First-principles data

Task: estimate the RPBE + transition-state theory with a kT/h prefactor result for a Si dangling bond (backed by two Si and one Ge, a model of the Pb1 centre) near the interface of SiO2/Si0.75Ge0.25(001) interface with the Si0.75Ge0.25 strained to Si (1.0 Å into the Si0.75Ge0.25 from interface 1, total charge 0, reaction: Si-F → bare Si + F in a nearby bond) (remark: one path at one site in one model; the bonds that change differ from those named; not checked against measurements).
Answer: log₁₀ of the forward reaction rate constant, s⁻¹, at 125 °C -12.4, log₁₀ of the forward reaction rate constant, s⁻¹, at 400 °C -1.8, log10 of the reverse rate per second at 125 °C 9.0 and log10 of the reverse rate per second at 400 °C 10.8